r2SCAN meta-GGA predicts that Ti3Ni2Si3Ge [Cm, #8] (in the Hf3Ni2Si3Ge lattice) has an average nearest-neighbor distance of 2.397 angstrom and a mean radius of the first coordination shell around the titanium site of 2.895 angstrom.